Relaxed structures from a DFT study of Ga on Hf's site next to a vacancy of O in HfZrO4 (Pc)

They can include metastable forms and reference structures, such as a clean host or a free molecule. Learned potentials proposed many of the starting structures, and made any amorphous part.

A periodic cell (GaHf23O95Zr24, charge -3), relaxed in HSE06:
143
Lattice="-5.2731 -10.1022 5.0861 -5.25 5.0511 -10.1482 5.2808 -5.0511 -10.1641" pbc="T T T"
Zr -0.137 -1.102 -17.852
O -1.382 -4.856 -16.493
O -1.386 0.188 -16.478
O -0.697 -2.188 -15.951
Hf -2.398 -6.206 -15.215
Hf 0.219 -3.846 -15.23
Hf -2.422 -1.191 -15.233
O -3.757 -5.156 -13.952
O -1.142 -4.852 -13.956
O -3.799 -0.174 -13.957
O -1.171 0.184 -13.961
O -1.907 -7.221 -13.425
O -4.55 -2.852 -13.421
O 0.733 -2.844 -13.427
O -1.912 -2.168 -13.423
O -4.553 -7.969 -13.328
Zr -5.44 -6.207 -12.761
Zr -2.842 -8.941 -12.748
Zr -0.131 -6.223 -12.691
Zr -2.765 -3.839 -12.662
Zr -0.124 -1.165 -12.695
Zr -2.785 1.197 -12.674
Zr 2.531 -3.841 -12.642
O 3.714 -5.068 -11.552
O -4.051 -10.285 -11.389
O -1.403 -9.911 -11.448
O -4.026 -5.228 -11.419
O 1.166 -5.188 -11.412
O -1.421 -4.866 -11.411
O -4.037 -0.2 -11.406
O -1.405 0.176 -11.422
O -3.324 -7.928 -10.852
O -0.707 -7.223 -10.872
O -3.35 -2.855 -10.862
O -5.963 -2.198 -10.857
O -0.711 -2.194 -10.892
O -5.968 -7.237 -10.836
O 1.96 -2.851 -10.835
O -3.303 2.121 -10.807
Hf -2.454 -11.252 -10.185
Hf 0.194 -8.904 -10.198
Hf -2.468 -6.236 -10.164
Hf -5.092 -3.906 -10.151
Hf -2.45 -1.17 -10.156
Hf -5.076 -8.905 -10.149
Hf 2.825 -6.2 -10.139
Hf 0.167 -3.873 -10.143
Hf -5.073 1.173 -10.122
O -3.805 -10.278 -8.879
O -1.204 -9.878 -8.924
O 1.364 -5.274 -8.891
O -3.834 -5.239 -8.885
O -6.459 -4.885 -8.867
O -1.221 -4.873 -8.884
O 3.927 -4.898 -8.857
O -3.824 -0.213 -8.871
O -6.452 0.147 -8.874
O -1.2 0.167 -8.903
O -1.897 -12.258 -8.377
O 0.701 -7.94 -8.357
O 3.358 -7.288 -8.36
O -1.922 -2.194 -8.362
O -4.541 -7.928 -8.317
O -7.185 -7.233 -8.327
O -1.936 -7.23 -8.331
O -4.554 -2.892 -8.33
O 0.692 -2.899 -8.338
O -7.181 -2.197 -8.326
O -4.574 2.144 -8.307
Zr -0.132 -11.27 -7.761
Zr -2.779 -8.937 -7.586
Zr 2.488 -8.92 -7.613
Zr -0.166 -6.255 -7.613
Zr -5.419 -6.235 -7.598
Zr -8.101 -3.903 -7.553
Zr -2.78 -3.877 -7.609
Zr 2.483 -3.922 -7.632
Zr -5.415 -1.204 -7.598
Zr -0.148 -1.192 -7.634
Zr -2.797 1.192 -7.619
O 1.221 -10.333 -6.376
O -4.061 -10.247 -6.359
O -9.127 -5.406 -6.434
O -1.402 0.182 -6.358
O -1.364 -10.063 -6.348
O -4.016 -5.249 -6.337
O 1.228 -5.25 -6.339
O -1.397 -4.886 -6.333
O -6.617 -4.814 -6.323
O -4.039 -0.183 -6.322
O -3.33 -7.926 -5.777
O 1.909 -7.93 -5.809
O -0.729 -7.306 -5.809
O -5.976 -7.237 -5.807
O -3.341 -2.853 -5.812
O 1.921 -2.877 -5.763
O -8.638 -2.786 -5.772
O -5.963 -2.175 -5.776
O -0.709 -2.197 -5.826
O -3.326 2.195 -5.795
Ga 0.042 -12.728 -5.09
Hf 0.177 -9.014 -5.071
Hf -5.096 -8.929 -5.081
Hf -7.754 -6.196 -5.076
Hf -2.433 -6.239 -5.059
Hf -5.071 -3.88 -5.075
Hf 0.199 -3.854 -5.058
Hf -2.436 -1.166 -5.059
Hf -2.356 -11.297 -4.953
O -3.868 -10.297 -3.829
O -1.31 -9.705 -3.751
O -3.824 -5.211 -3.821
O -6.458 -4.879 -3.822
O -1.176 -4.877 -3.814
O -3.796 -0.167 -3.786
O -1.169 0.188 -3.836
O -9.041 -5.383 -3.705
O -4.562 -7.915 -3.283
O -4.56 -2.863 -3.265
O -1.91 -2.224 -3.322
O -7.158 -7.27 -3.243
O -1.964 -7.157 -3.215
O 0.702 -2.87 -3.238
O -2.023 -12.228 -3.128
Zr -2.816 -8.904 -2.536
Zr -5.434 -6.229 -2.538
Zr -0.155 -6.241 -2.534
Zr -2.773 -3.859 -2.535
Zr -0.144 -1.134 -2.462
O -4.048 -10.29 -1.289
O -4.051 -5.23 -1.275
O -1.42 -4.871 -1.253
O -1.42 -9.901 -1.241
O -3.36 -7.899 -0.729
O -5.977 -7.22 -0.708
O -3.367 -2.844 -0.748
O -0.708 -2.223 -0.693
Hf -2.443 -11.287 -0.006
Hf -5.089 -8.939 -0.014
Hf -2.442 -6.249 0.008
O -3.834 -10.248 1.218
O -3.836 -5.22 1.238
O -4.547 -7.908 1.762

A periodic cell (GaHf23O95Zr24, charge -2, net moment 1 μB), relaxed in HSE06:
143
Lattice="-5.2731 -10.1022 5.0861 -5.25 5.0511 -10.1482 5.2808 -5.0511 -10.1641" pbc="T T T"
Zr -0.13 -1.1 -17.844
O -1.39 -4.862 -16.494
O -1.381 0.194 -16.482
O -0.698 -2.188 -15.959
Hf -2.408 -6.221 -15.22
Hf 0.204 -3.852 -15.24
Hf -2.414 -1.181 -15.23
O -3.793 -5.193 -13.965
O -1.163 -4.855 -13.959
O -3.798 -0.173 -13.956
O -1.166 0.178 -13.959
O -1.913 -7.23 -13.428
O -4.549 -2.858 -13.429
O 0.727 -2.854 -13.433
O -1.911 -2.174 -13.419
O -4.557 -7.944 -13.339
Zr -2.823 -8.948 -12.727
Zr -5.44 -6.204 -12.717
Zr -0.143 -6.23 -12.695
Zr -2.772 -3.855 -12.675
Zr 2.508 -3.878 -12.693
Zr -0.128 -1.174 -12.69
Zr -2.783 1.199 -12.668
O 3.723 -5.04 -11.557
O -4.045 -10.288 -11.376
O -1.409 -9.917 -11.426
O -4.031 -5.224 -11.416
O 1.169 -5.19 -11.423
O -1.425 -4.869 -11.414
O -4.036 -0.196 -11.406
O -1.402 0.175 -11.42
O -3.332 -7.92 -10.859
O -0.71 -7.228 -10.875
O -3.346 -2.854 -10.872
O 1.99 -2.853 -10.859
O -5.966 -2.198 -10.864
O -0.701 -2.196 -10.889
O -5.968 -7.234 -10.836
O -3.302 2.126 -10.807
Hf -2.448 -11.268 -10.152
Hf 0.198 -8.9 -10.189
Hf -2.464 -6.236 -10.16
Hf -2.449 -1.173 -10.154
Hf -5.072 -8.906 -10.139
Hf 2.835 -6.191 -10.149
Hf -5.087 -3.894 -10.141
Hf 0.171 -3.878 -10.149
Hf -5.07 1.178 -10.122
O -3.796 -10.277 -8.858
O -1.179 -9.895 -8.902
O 1.379 -5.264 -8.896
O -3.828 -5.238 -8.882
O -6.457 -4.884 -8.866
O -1.21 -4.873 -8.888
O 3.953 -4.874 -8.872
O -3.823 -0.207 -8.874
O -6.455 0.159 -8.874
O -1.195 0.166 -8.898
O 0.71 -7.936 -8.353
O 3.361 -7.265 -8.359
O 0.709 -2.879 -8.361
O -1.92 -2.196 -8.36
O -1.882 -12.266 -8.308
O -4.537 -7.93 -8.309
O -7.182 -7.234 -8.328
O -1.928 -7.238 -8.338
O -4.551 -2.887 -8.333
O -7.179 -2.194 -8.331
O -4.568 2.154 -8.306
Zr -0.099 -11.243 -7.723
Zr -2.774 -8.931 -7.575
Zr 2.499 -8.902 -7.612
Zr -5.419 -6.232 -7.597
Zr -0.158 -6.246 -7.619
Zr -2.778 -3.876 -7.606
Zr 2.489 -3.913 -7.635
Zr -5.416 -1.2 -7.599
Zr -0.154 -1.193 -7.621
Zr -2.796 1.192 -7.615
Zr -8.092 -3.899 -7.548
O 1.214 -10.304 -6.361
O -9.133 -5.401 -6.425
O -1.403 0.18 -6.356
O -4.057 -10.267 -6.326
O -1.384 -10.096 -6.336
O -4.015 -5.253 -6.332
O 1.23 -5.246 -6.342
O -1.395 -4.887 -6.336
O -6.615 -4.82 -6.317
O -4.043 -0.18 -6.329
O -3.327 -7.933 -5.771
O 1.914 -7.918 -5.803
O -0.735 -7.306 -5.824
O -5.978 -7.236 -5.804
O -3.344 -2.859 -5.812
O 1.92 -2.87 -5.775
O -8.632 -2.8 -5.787
O -5.962 -2.177 -5.775
O -0.713 -2.204 -5.829
O -3.322 2.187 -5.773
Hf 0.183 -8.967 -5.068
Hf -5.106 -8.916 -5.071
Hf -7.754 -6.193 -5.069
Hf -2.44 -6.23 -5.06
Hf -5.073 -3.882 -5.069
Hf 0.202 -3.857 -5.057
Hf -2.439 -1.176 -5.068
Ga 0.022 -13.031 -5.041
Hf -2.461 -11.284 -4.965
O -3.861 -10.281 -3.809
O -1.28 -9.774 -3.776
O -3.82 -5.215 -3.812
O -6.456 -4.879 -3.806
O -1.176 -4.884 -3.816
O -3.82 -0.186 -3.802
O -1.187 0.189 -3.842
O -9.041 -5.355 -3.703
O -4.559 -7.913 -3.272
O -4.563 -2.869 -3.258
O -1.912 -2.22 -3.322
O -2.009 -12.228 -3.159
O -7.158 -7.267 -3.237
O -1.947 -7.182 -3.232
O 0.705 -2.867 -3.243
Zr -2.801 -8.898 -2.528
Zr -5.433 -6.231 -2.524
Zr -0.151 -6.233 -2.531
Zr -2.774 -3.854 -2.53
Zr -0.141 -1.133 -2.466
O -4.049 -10.286 -1.281
O -4.051 -5.227 -1.263
O -1.416 -4.872 -1.257
O -1.423 -9.9 -1.241
O -3.36 -7.897 -0.725
O -5.978 -7.221 -0.688
O -3.362 -2.841 -0.738
O -0.708 -2.215 -0.698
Hf -2.452 -11.284 0.004
Hf -5.089 -8.937 -0.005
Hf -2.44 -6.244 0.01
O -3.841 -10.244 1.226
O -3.837 -5.227 1.255
O -4.562 -7.908 1.798

A periodic cell (GaHf23O95Zr24, charge -1), relaxed in HSE06:
143
Lattice="-5.2731 -10.1022 5.0861 -5.25 5.0511 -10.1482 5.2808 -5.0511 -10.1641" pbc="T T T"
Zr -0.105 -1.108 -17.839
O -1.409 -4.871 -16.495
O -1.376 0.199 -16.514
O -0.698 -2.188 -15.972
Hf -2.439 -6.257 -15.23
Hf 0.188 -3.86 -15.241
Hf -2.409 -1.171 -15.241
O -3.818 -5.237 -13.956
O -1.177 -4.857 -13.957
O -3.797 -0.178 -13.958
O -1.166 0.175 -13.974
O -1.917 -7.24 -13.432
O -4.545 -2.875 -13.428
O 0.723 -2.857 -13.438
O -1.913 -2.18 -13.429
O -4.569 -7.902 -13.305
Zr -2.807 -8.942 -12.713
Zr -0.151 -6.234 -12.701
Zr -2.769 -3.864 -12.686
Zr 2.498 -3.885 -12.718
Zr -0.139 -1.182 -12.695
Zr -2.782 1.198 -12.668
Zr -5.413 -6.201 -12.628
O 3.739 -5.011 -11.554
O -4.041 -10.286 -11.373
O -1.413 -9.916 -11.415
O -4.043 -5.217 -11.393
O 1.175 -5.2 -11.427
O -1.429 -4.873 -11.411
O -4.037 -0.195 -11.411
O -1.404 0.173 -11.425
O -3.333 -7.91 -10.852
O -0.708 -7.233 -10.879
O -3.343 -2.852 -10.88
O 1.986 -2.858 -10.874
O -5.97 -2.197 -10.873
O -0.699 -2.2 -10.895
O -5.965 -7.218 -10.827
O -3.305 2.131 -10.815
Hf 0.197 -8.904 -10.181
Hf 2.833 -6.199 -10.173
Hf 0.177 -3.879 -10.154
Hf -2.448 -1.175 -10.154
Hf -2.444 -11.279 -10.139
Hf -5.062 -8.909 -10.133
Hf -2.449 -6.237 -10.141
Hf -5.084 -3.867 -10.116
Hf -5.067 1.179 -10.131
O 4.047 -4.782 -8.951
O -3.796 -10.274 -8.852
O -1.166 -9.902 -8.887
O -3.812 -5.229 -8.872
O 1.425 -5.236 -8.896
O -6.448 -4.888 -8.87
O -1.182 -4.878 -8.883
O -3.825 -0.199 -8.878
O -6.461 0.188 -8.874
O -1.192 0.166 -8.897
O 0.728 -7.919 -8.361
O 0.73 -2.852 -8.378
O -1.914 -2.198 -8.364
O -1.881 -12.272 -8.297
O -4.533 -7.929 -8.31
O -7.183 -7.236 -8.329
O -1.916 -7.243 -8.338
O 3.359 -7.193 -8.35
O -4.544 -2.876 -8.329
O -7.171 -2.191 -8.349
O -4.566 2.168 -8.314
Zr -0.088 -11.248 -7.7
Zr -2.771 -8.927 -7.575
Zr 2.508 -8.88 -7.612
Zr -5.418 -6.226 -7.598
Zr -0.142 -6.242 -7.615
Zr -2.772 -3.872 -7.597
Zr 2.488 -3.885 -7.629
Zr -5.426 -1.189 -7.597
Zr -0.162 -1.189 -7.612
Zr -2.795 1.193 -7.612
Zr -8.102 -3.872 -7.517
O -9.154 -5.394 -6.408
O -1.409 0.177 -6.356
O -4.067 -10.28 -6.312
O 1.195 -10.281 -6.348
O -1.408 -10.122 -6.327
O -4.015 -5.256 -6.327
O 1.232 -5.237 -6.342
O -1.393 -4.891 -6.334
O -6.617 -4.829 -6.315
O -4.051 -0.175 -6.333
O -3.328 -7.942 -5.773
O 1.917 -7.907 -5.803
O -0.737 -7.312 -5.84
O -5.982 -7.235 -5.804
O -3.343 -2.864 -5.808
O 1.924 -2.859 -5.794
O -8.63 -2.805 -5.831
O -5.96 -2.179 -5.777
O -0.716 -2.209 -5.833
O -3.328 2.186 -5.771
Hf -5.117 -8.902 -5.067
Hf 0.189 -8.944 -5.06
Hf -7.755 -6.189 -5.07
Hf -2.445 -6.231 -5.068
Hf -5.076 -3.882 -5.066
Hf 0.199 -3.86 -5.055
Hf -2.445 -1.179 -5.069
Hf -2.543 -11.266 -5.001
Ga -0.224 -13.357 -4.883
O -3.851 -10.265 -3.796
O -1.214 -9.914 -3.804
O -3.814 -5.226 -3.805
O -6.456 -4.878 -3.799
O -1.177 -4.897 -3.816
O -3.833 -0.193 -3.81
O -1.197 0.187 -3.846
O -9.049 -5.311 -3.711
O -4.558 -7.912 -3.268
O -1.919 -7.233 -3.269
O -4.564 -2.873 -3.256
O 0.708 -2.866 -3.255
O -1.912 -2.218 -3.319
O -1.955 -12.247 -3.214
O -7.166 -7.261 -3.24
Zr -2.794 -8.896 -2.521
Zr -5.434 -6.232 -2.519
Zr -0.144 -6.233 -2.531
Zr -2.775 -3.855 -2.533
Zr -0.136 -1.133 -2.477
O -4.053 -10.284 -1.273
O -4.053 -5.224 -1.254
O -1.415 -4.878 -1.263
O -1.429 -9.902 -1.243
O -3.36 -7.893 -0.744
O -5.983 -7.225 -0.691
O -3.355 -2.84 -0.737
O -0.713 -2.212 -0.704
Hf -2.469 -11.269 0.028
Hf -5.093 -8.935 -0.003
Hf -2.445 -6.237 0.013
O -3.851 -10.242 1.239
O -3.831 -5.222 1.272
O -4.569 -7.901 1.787

A periodic cell (GaHf23O95Zr24, charge +2, net moment 1 μB), relaxed in HSE06:
143
Lattice="-5.2731 -10.1022 5.0861 -5.25 5.0511 -10.1482 5.2808 -5.0511 -10.1641" pbc="T T T"
Zr -0.138 -1.142 -17.708
O -1.401 -4.838 -16.484
O -1.48 0.126 -16.534
O -0.694 -2.16 -15.935
Hf -2.438 -6.22 -15.239
Hf 0.186 -3.858 -15.223
Hf -2.458 -1.162 -15.232
O -1.181 -4.887 -13.953
O -1.168 0.176 -13.982
O -3.811 -5.217 -13.943
O -3.814 -0.172 -13.948
O -1.919 -7.249 -13.457
O -4.476 -7.912 -13.415
O -4.534 -2.876 -13.411
O 0.72 -2.882 -13.418
O -1.908 -2.192 -13.427
Zr -2.71 -8.995 -12.822
Zr -5.365 -6.221 -12.765
Zr -0.167 -6.239 -12.679
Zr 2.491 -3.87 -12.691
Zr -2.751 -3.845 -12.686
Zr -0.133 -1.198 -12.676
Zr -2.774 1.18 -12.688
O -1.44 -9.942 -11.446
O 1.213 -5.24 -11.409
O 3.853 -4.864 -11.411
O -1.372 -4.842 -11.389
O -4.052 -0.204 -11.401
O -1.419 0.168 -11.426
O -4.045 -9.897 -11.326
O -4.005 -5.45 -11.324
O -5.873 -7.478 -10.882
O -1.004 -7.356 -10.927
O -3.34 -2.92 -10.878
O 1.932 -2.84 -10.89
O -6.001 -2.244 -10.898
O -0.718 -2.187 -10.875
O -3.369 2.189 -10.906
Hf 0.166 -8.922 -10.161
Hf 0.225 -3.836 -10.153
Hf -2.457 -11.252 -10.122
Hf 2.821 -6.225 -10.142
Hf -5.072 -3.88 -10.124
Hf -2.459 -1.179 -10.148
Hf -5.09 1.18 -10.135
Ga -5.133 -9.089 -9.952
Hf -2.369 -6.058 -10.006
O -1.209 -9.904 -8.892
O 1.451 -5.22 -8.879
O -6.418 -4.908 -8.878
O -1.166 -4.851 -8.874
O 4.101 -4.869 -8.891
O -3.823 -0.154 -8.88
O -6.468 0.179 -8.876
O -1.191 0.173 -8.898
O -3.839 -10.32 -8.823
O -3.792 -5.138 -8.813
O -4.408 -7.803 -8.716
O -1.913 -12.29 -8.36
O 0.713 -7.898 -8.384
O 3.368 -7.223 -8.351
O -4.566 -2.822 -8.365
O 0.727 -2.838 -8.358
O -4.565 2.214 -8.355
O -7.141 -7.25 -8.344
O -1.885 -7.214 -8.332
O -7.19 -2.18 -8.343
O -1.924 -2.164 -8.348
Zr -0.149 -11.282 -7.61
Zr -2.781 -8.916 -7.62
Zr 2.48 -8.905 -7.626
Zr -5.373 -6.264 -7.619
Zr -0.124 -6.241 -7.566
Zr 2.488 -3.873 -7.616
Zr -8.038 -3.846 -7.573
Zr -5.417 -1.157 -7.597
Zr -0.149 -1.167 -7.608
Zr -2.8 1.213 -7.618
Zr -2.789 -3.791 -7.538
O -4.048 -10.261 -6.314
O 1.222 -10.276 -6.336
O -1.421 -9.911 -6.346
O -9.322 -5.234 -6.31
O -4.068 -5.206 -6.313
O 1.186 -5.195 -6.321
O -6.674 -4.888 -6.344
O -1.434 -4.865 -6.327
O -4.046 -0.138 -6.326
O -1.421 0.214 -6.334
O -3.412 -7.846 -5.921
O -5.995 -7.284 -5.861
O -3.406 2.309 -5.863
O -0.709 -12.282 -5.788
O 1.892 -7.878 -5.84
O -0.733 -7.243 -5.793
O -8.611 -2.864 -5.782
O -3.38 -2.815 -5.786
O 1.974 -2.836 -5.807
O -6.001 -2.185 -5.816
O -0.725 -2.193 -5.823
Hf 0.171 -13.971 -5.073
Hf -2.448 -11.263 -5.063
Hf -5.094 -8.931 -5.055
Hf 0.182 -8.906 -5.08
Hf -7.716 -6.263 -5.107
Hf -2.475 -6.217 -5.073
Hf -5.099 -3.858 -5.069
Hf 0.165 -3.858 -5.057
Hf -2.449 -1.143 -5.064
O -3.806 -10.265 -3.788
O -1.186 -9.914 -3.82
O -9.08 -5.271 -3.78
O -3.833 -5.213 -3.794
O -6.469 -4.887 -3.824
O -1.197 -4.869 -3.805
O -3.831 -0.17 -3.802
O -1.193 0.175 -3.799
O -4.533 -7.913 -3.288
O -7.164 -7.248 -3.31
O -1.933 -7.25 -3.293
O -4.588 -2.864 -3.254
O 0.728 -2.836 -3.299
O -1.932 -2.187 -3.284
O -1.872 -12.29 -3.246
Zr -2.77 -8.922 -2.501
Zr -5.412 -6.257 -2.52
Zr -0.173 -6.24 -2.532
Zr -2.803 -3.854 -2.522
Zr -0.172 -1.19 -2.516
O -1.386 -10.04 -1.254
O -1.442 -4.884 -1.255
O -4.061 -10.274 -1.234
O -4.073 -5.223 -1.248
O -0.771 -2.221 -0.755
O -3.365 -7.909 -0.728
O -5.999 -7.235 -0.717
O -3.449 -2.808 -0.739
Hf -5.107 -8.906 0.021
Hf -2.473 -6.23 0.014
Hf -2.511 -11.26 0.067
O -3.822 -10.261 1.291
O -3.858 -5.217 1.27
O -4.569 -7.91 1.823

A periodic cell (GaHf23O95Zr24, charge +1), relaxed in HSE06:
143
Lattice="-5.2731 -10.1022 5.0861 -5.25 5.0511 -10.1482 5.2808 -5.0511 -10.1641" pbc="T T T"
Zr -0.138 -1.145 -17.694
O -1.401 -4.855 -16.483
O -1.513 0.075 -16.549
O -0.699 -2.186 -15.937
Hf -2.447 -6.232 -15.232
Hf 0.189 -3.868 -15.22
Hf -2.465 -1.184 -15.227
O -1.174 -4.897 -13.954
O -1.159 0.195 -14.022
O -3.804 -5.22 -13.947
O -3.816 -0.183 -13.947
O -4.475 -7.916 -13.422
O -1.918 -7.255 -13.445
O -4.529 -2.874 -13.414
O 0.728 -2.896 -13.422
O -1.897 -2.188 -13.425
Zr -2.721 -8.998 -12.809
Zr -5.399 -6.281 -12.677
Zr -0.155 -6.244 -12.683
Zr -2.758 -3.862 -12.689
Zr 2.501 -3.88 -12.693
Zr -0.114 -1.176 -12.714
Zr -2.773 1.171 -12.697
O -1.456 -9.95 -11.437
O -3.951 -5.382 -11.353
O 1.227 -5.25 -11.408
O 3.865 -4.872 -11.414
O -1.341 -4.828 -11.395
O -4.044 -0.2 -11.403
O -1.408 0.171 -11.445
O -4.086 -9.83 -11.303
O -5.934 -7.353 -10.915
O -0.986 -7.351 -10.933
O -3.329 -2.903 -10.877
O 1.941 -2.844 -10.906
O -5.979 -2.225 -10.88
O -0.698 -2.175 -10.875
O -3.358 2.184 -10.903
Hf 0.17 -8.924 -10.159
Hf 0.24 -3.826 -10.16
Hf -2.442 -1.18 -10.16
Hf -2.463 -11.255 -10.104
Ga -5.28 -8.9 -10.061
Hf 2.831 -6.226 -10.138
Hf -5.06 -3.884 -10.133
Hf -5.084 1.178 -10.133
Hf -2.346 -6.039 -10.023
O -1.191 -9.916 -8.891
O 1.468 -5.213 -8.873
O -6.399 -4.913 -8.873
O 4.117 -4.88 -8.89
O -1.155 -4.849 -8.876
O -3.817 -0.163 -8.881
O -6.459 0.171 -8.873
O -1.187 0.173 -8.903
O -3.79 -10.382 -8.786
O -3.783 -5.158 -8.822
O -4.438 -7.87 -8.631
O -1.886 -12.32 -8.372
O 0.72 -7.901 -8.388
O -1.888 -7.223 -8.359
O 3.376 -7.237 -8.354
O -4.559 -2.836 -8.355
O 0.723 -2.84 -8.359
O -1.923 -2.168 -8.352
O -4.562 2.207 -8.356
O -7.14 -7.26 -8.345
O -7.181 -2.193 -8.343
Zr -0.14 -11.297 -7.616
Zr -2.799 -8.932 -7.636
Zr 2.487 -8.913 -7.622
Zr -5.361 -6.283 -7.626
Zr -0.127 -6.254 -7.564
Zr -8.027 -3.878 -7.593
Zr 2.493 -3.862 -7.597
Zr -5.415 -1.171 -7.595
Zr -0.144 -1.17 -7.613
Zr -2.799 1.207 -7.621
Zr -2.788 -3.797 -7.541
O -4.049 -10.262 -6.312
O 1.225 -10.294 -6.339
O -1.411 -9.923 -6.346
O -9.313 -5.244 -6.31
O -4.065 -5.215 -6.317
O 1.169 -5.215 -6.316
O -6.67 -4.892 -6.337
O -1.44 -4.878 -6.329
O -4.04 -0.142 -6.325
O -1.415 0.207 -6.338
O -3.401 -7.858 -5.906
O -5.989 -7.28 -5.853
O -3.411 2.318 -5.875
O -0.704 -12.301 -5.811
O 1.891 -7.9 -5.84
O -0.73 -7.259 -5.794
O -8.603 -2.878 -5.784
O 1.913 -2.856 -5.799
O -3.379 -2.824 -5.787
O -5.992 -2.191 -5.806
O -0.74 -2.203 -5.832
Hf 0.178 -13.975 -5.076
Hf -2.439 -11.266 -5.07
Hf -5.088 -8.934 -5.063
Hf 0.178 -8.939 -5.067
Hf -7.709 -6.267 -5.102
Hf -2.471 -6.231 -5.071
Hf -5.1 -3.872 -5.07
Hf 0.16 -3.864 -5.062
Hf -2.442 -1.153 -5.068
O -3.81 -10.269 -3.799
O -1.186 -9.939 -3.804
O -9.074 -5.283 -3.767
O -3.83 -5.221 -3.795
O -6.466 -4.892 -3.814
O -1.2 -4.88 -3.8
O -3.822 -0.181 -3.803
O -1.178 0.16 -3.806
O -1.898 -12.303 -3.295
O -4.533 -7.914 -3.291
O -7.162 -7.256 -3.308
O -1.925 -7.256 -3.288
O -4.583 -2.87 -3.255
O 0.716 -2.861 -3.283
O -1.927 -2.195 -3.288
Zr -2.768 -8.932 -2.514
Zr -5.414 -6.269 -2.509
Zr -0.166 -6.243 -2.53
Zr -2.8 -3.861 -2.523
Zr -0.154 -1.198 -2.525
O -4.041 -10.286 -1.252
O -1.375 -9.966 -1.251
O -1.442 -4.885 -1.252
O -4.077 -5.222 -1.248
O -0.761 -2.225 -0.755
O -3.358 -7.906 -0.737
O -5.99 -7.25 -0.717
O -3.439 -2.813 -0.737
Hf -2.424 -11.315 0.021
Hf -5.081 -8.926 0.016
Hf -2.463 -6.239 0.017
O -3.797 -10.288 1.276
O -3.847 -5.222 1.269
O -4.549 -7.925 1.813
